Calculated properties

Formula; Symmetry; Case; Theory; Remark; Surface energy [J/m²]; measured
rhombohedral Sb; -; (0001)-oriented surface, d_slab = 14.7 Å; PET-OMat-S (machine-learned potential); -; 0.19; -
beta-SrSi2; -; (1 1 0)-oriented surface, d_slab = 7.8 Å; DFT (r2SCAN); -; 0.73; -
Fe; Fm-3m; (1 1 1)-oriented surface, d_slab = 11.8 Å; DFT (r2SCAN); doubtful; 3.00; Fe (phase not stated): mean surface energy = 2.1 J/m² (generally measured just below melting point)
GeS2-II; -; (1 1 0)-oriented surface, d_slab = 5.9 Å; PBEsol+D3(BJ); doubtful: it includes the strain energy of another functional's geometry; 0.81; -
InAlNSb; P3m1; (11-20) surface, 3.9 Å film; PET-OMat-S (machine-learned potential); -; 0.15; -
SiAl2; P-3m1; (10-10)-oriented surface, d_slab = 17.2 Å; PW91; -; 0.76; -
Ti2OS2; P-6m2; (11-20)-oriented surface, d_slab = 8.4 Å; DFT-PBE; doubtful: it includes the strain energy of another functional's geometry; 0.84; -
Pt2GeSi; Pmc2_1; (0 1 0)-oriented surface, d_slab = 12.2 Å; DFT-PBE; -; 1.58; -